First-principles data

Nb2WGa2 (space group P4/mbm)
functional: DFT-r2SCAN
principal component of the electric field gradient at the gallium site: -2.73 ×10²¹ V/m²
ηQ(Ga): 0.09
Ga quadrupolar coupling constant CQ (absolute value): 11.3 MHz
highest zero-field quadrupole resonance frequency of the Ga nuclei: 5.65 MHz

Fr2UTe4 (space group I4/mmm)
functional: r2SCAN+rVV10
principal component of the electric field gradient at the francium site: 0.07 ×10²¹ V/m²
ηQ(Fr): 0.00